Simulation summary

| Crystal | Space group | System | experiment | Functional | Remark | Result |
|---|---|---|---|---|---|---|
| trigonal Ga5InN6 | P3m1, #156 | - | - | SCAN | - | calculated smallest valence-to-conduction band gap at the same k-point 1.094 eV |
| BP | P-6m2 | started as P-6m2 | BP (sphalerite, F-43m): density 2.97 g/cm³ (theoretical (X-ray) density) | PBE+D3(BJ) | - | theoretical density 2.246 g/cm³; average nearest-neighbor distance 1.846 Å; lattice parameter along the a axis 3.198 Å; c-axis length 6.976 Å; shortest interatomic distance involving B 1.846 Å |
| BaSrRu2O6 | Imm2 | - | - | DFT-HSE06 | - | maximum local spin moment 1.106 μ_B |
| HfPtS4 | P2/m | +3% biaxial strain in the (100) plane | - | CHGNet 0.3.0+D3(BJ) (machine-learned potential) | doubtful: it relaxed to a cell whose proportions differ from the given one's by over 8% | volume 20 Å³ per atom |
| MgCdZn2O4 | Amm2 | +1.2% biaxial strain in the (001) plane | - | PBEsol+D3(BJ) | - | conduction-band effective mass 0.17 m_0 |
| hexagonal MoGe | P6/mmm, #191 | - | - | DFT-r2SCAN | - | N(E) within ~0.2 eV of E_F 0.577 states/eV per atom |
| GeSiO4 | Cmmm | +1.6% uniaxial strain along [100] | - | DFT-PBEsol | without LO-TO splitting | highest Γ-point phonon frequency 858 1/cm |
| Sr2GaVO6 | Fm-3m | on the lattice of Sr2InVO6 | - | DFT-PBEsol | - | average nearest-neighbor distance 2.113 Å; Ga-site bond length averaged over the 6 nearest neighbours 2.052 Å |